First-principles data

compound & symmetry & case & functional & remark & quadrupole coupling eQVzz/h of ⁶⁹Ga [MHz] & net spin on the atom (in its Voronoi cell) [electrons] \\
\hline
wurtzite GaN & P6$_{3}$mc & defect pair of a N monovacancy and a Cd dopant on a Ga site, charge +1, spin 1/2, about Cs symmetry, nucleus: Ga with 3 N at 1.89 to 1.90 Å, 3.18 Å from the atom with the most spin, mean of 2 alike & DD-PBE0 on HSE06 geometries & this charge is never the stable one & 80.6 & 0.145 \\